| Compound | Space group | Functional | Remark | ΔE_mix vs. C2/c YWO₄ and C2/c YMoO₄ [meV atom⁻¹] |
|---|---|---|---|---|
| Y₂MoWO₈ | C2, monoclinic | HSE | doubtful: the cell and its end members may not have kept one structure | -49.72 |